DFT results

Crystal; Space group; Theory; Spectral reflectance R(λ) at 450 nm [%]; Spectral reflectance R(λ) at 550 nm [%]; Spectral reflectance R(λ) at 633 nm [%]; Spectral reflectance R(λ) at 650 nm [%]
orthorhombic intermetallic TaMo₅; Cmmm; r2SCAN; 59; 58; 58; 59
ScPt3Ga2; P63/mmc; r2SCAN; 43; 39; 46; 48
monoclinic intermetallic Ba₂InSn₃; Cm; r2SCAN; 47; 45; 42; 43
monoclinic intermetallic LaAuBi; C2/m; r²SCAN+rVV10; 51; 51; 55; 54